Calculated properties

compound & system & method & remark & result \\
\hline
amorphous SiO2 surface model (OH coverage = 4.1 nm⁻²) & band of the antisymmetric Si-O stretch of OH bonded to Si (mixed with the bend of OH bonded to Si; motion of the slab's own bonds; one mode per cell) at the reacting site before the step O-H* + SiMe3Cl → O-SiMe3* + HCl, cell area 1.5 nm² & PBEsol & not checked against measurements; one small patch, and a learned potential made the glass; rough, from few k-points & I_IR per cell (in-plane, x + y) 200 km/mol \\
otherwise H-passivated (110) surface of Si & band of the rock of GeH3 bonded to Si (mixed with the motion of the slab's own bonds; 2 modes per cell) at the reacting site after the step GeH4(g) → GeH3* + H* (at two bonded surface atoms (bare Si and bare Si)), cell area 1.3 nm² & rev-vdW-DF2 & not checked against measurements; the product may have lower forms & IR intensity per cell from the dynamic dipole normal to the surface 1.0 km/mol \\